First-principles data

We ran B3LYP-D4/C-PCM on the second transition state for Al–As bond cleavage in AlCl2(H2O)-AsH2 (AlAs cluster model) by HBr in aqueous solution (3 further explicit waters, etchant at 1 mol/L, its parts already together, direct path with no adduct; at this point: Al-Br forms and Al-As breaks) and found that its length of the Al–As bond to the leaving group is 4.401 angstrom, its magnitude of the imaginary frequency ν‡ is 62 1/cm, its r(Al–Br, forming) is 3.490 angstrom and its ∠(incoming group···central atom–leaving group) is 126 deg.